Calculated properties

## scheelite-type YVO4 in I41/a
r2SCAN results
electronic permittivity: 4.59
lowest optical vibration at Γ: 152 cm⁻¹
highest vibration at Γ, with the longitudinal shift: 920 cm⁻¹
mean frequency of the polar vibrations: 221 cm⁻¹

## orthorhombic ErSc3O6 in Pcca
PBEsol results
electronic permittivity: 4.51
lowest optical vibration at Γ: 84 cm⁻¹
highest vibration at Γ, with the longitudinal shift: 683 cm⁻¹
mean frequency of the polar vibrations: 323 cm⁻¹

## orthorhombic Rb3UTaO7 in Cmcm
r2SCAN results
electronic permittivity: 3.95
lowest optical vibration at Γ: 52 cm⁻¹
highest vibration at Γ, with the longitudinal shift: 849 cm⁻¹
lowest polar vibration: 89 cm⁻¹
static birefringence: 1.95

## WMo4Te4Se6 in Cm
r2SCAN results
electronic permittivity: 12.85
lowest optical vibration: 44 cm⁻¹
highest vibration at Γ, with the longitudinal shift: 338 cm⁻¹
largest principal refractive index: 4.05
mean Born charge of W: -1.83 e